1. Cu2Sc2Ge4O13 (P21/m): DFT-r2SCAN root-mean-square displacement of Cu along one axis at 0 K 0.044 angstrom, root-mean-square displacement of Sc along one axis at 0 K 0.041 angstrom, root-mean-square displacement of Ge along one axis at 0 K 0.036 angstrom, root-mean-square displacement of O along one axis at 0 K 0.059 angstrom
2. NiPd6Cu5 (Cmmm): DFT-r2SCAN nickel 3d occupation number per atom 8.5, EF-referenced center of mass of the occupied Ni 3d partial DOS -2.52 eV, palladium 4d occupation number per atom 9.5, EF-referenced center of mass of the occupied Pd 4d partial DOS -2.61 eV, copper 3d occupation number per atom 9.8, EF-referenced center of mass of the occupied Cu 3d partial DOS -2.04 eV
3. NH4F·NH3 (Pca21): r2SCAN+rVV10 √⟨u_a²⟩ of N at 298 K 0.189 angstrom, rms vibrational amplitude of N in the b direction at 298 K 0.187 angstrom, rms vibrational amplitude of nitrogen in the c direction at 298 K 0.190 angstrom, √⟨u_a²⟩ of H at 298 K 0.225 angstrom, rms vibrational amplitude of H in the b direction at 298 K 0.226 angstrom, rms vibrational amplitude of hydrogen in the c direction at 298 K 0.224 angstrom
4. SrNiN (P42/mmc): DFT-r2SCAN cell volume per atom 16.6 A^3/atom
5. Sr2LaRh (P4/nmm): DFT-r2SCAN N(EF) 0.56 per eV per atom, unrenormalised electronic heat capacity coefficient 5.24 mJ/(mol K²)
6. AcRhRuO6 (P312): DFT-r2SCAN paramagnetic Curie temperature θp 4.3 K, magnon bandwidth 141 meV, spin stiffness D 172 meV Å², exchange stiffness constant Aex 1.1 pJ/m
7. FeRh4Zn2In (P4/mmm): r2SCAN with spin–orbit coupling mL(Fe) with spins along the c direction 0.062 μ_B, mL(Rh) with spins along the c direction 0.016 μ_B, Fe orbital magnetic moment (spin quantization axis along a) 0.055 μ_B, Rh orbital magnetic moment (spin quantization axis along a) 0.019 μ_B
8. delafossite LaCuO2, p-type carriers: HSE06 with spin–orbit coupling S (300 K, doping 1e+18 cm⁻³) 780 uV/K, S (300 K, doping 1e+19 cm⁻³) 582 uV/K, S (300 K, doping 1e+20 cm⁻³) 384 uV/K, S (300 K, doping 1e+21 cm⁻³) 190 uV/K
9. ScCo2Al (Fm-3m): r2SCAN with spin–orbit coupling magnetic anisotropy energy density -0.52 MJ/m³, anisotropy energy E_ani -0.086 meV per magnetic atom
10. Na3NpF8 (I4/mmm): DFT-r2SCAN net spin moment 0.17 Bohr magnetons per atom
11. RhPd6Pt5 (Immm): r2SCAN with spin–orbit coupling Rh orbital moment for magnetization along the b axis 0.059 μ_B, Rh orbital magnetic moment (spin quantization axis along a) 0.127 μ_B
12. Na3OsN2 (P21/c), 189Os Mössbauer spectrum: DFT-r2SCAN Os Mössbauer quadrupole coupling constant e²qQ 10.06 mm/s, electric field gradient (EFG) Vzz at osmium nuclei 14.1 ×10²¹ V/m², quadrupole asymmetry parameter for osmium 0.84